With HSE06, we obtain for monoclinic Ga₇P₄Sb₃ [Cm, monoclinic] (Cm atomic arrangement with 33% mixed pairs) (remark: doubtful: it includes the strain energy of another functional's geometry) a ΔE relative to the Cm ordered structure (52% unlike pairs) of 1.118 meV per atom.